Calculated properties

CsKAg2ZrS4 in P2, no. 3, +2.4% biaxial (010) strain at constant perpendicular cell length by r2SCAN meta-GGA -> strain energy E_s 5.542 meV/atom, mean in-plane stress σ_∥ (positive = tensile) 1.217 GPa
CaF2 (calcium fluoride) in Fm-3m, no. 225, [110] axis strained uniaxially by +0.75% by WC -> strain energy E_s 0.234 meV/atom, σ_uniaxial (tensile > 0) 0.728 GPa